Computed values

gaseous Mo(OAc)2, name: bis(acetato)molybdenum; ωB97X-D3(BJ); net atomic charge of molybdenum in the Hirshfeld scheme: 0.55 e; Hirshfeld charge on each acetato ligand: -0.27 e; Mo Hirshfeld spin population: 3.69; Hirshfeld spin population on each acetato ligand: 0.15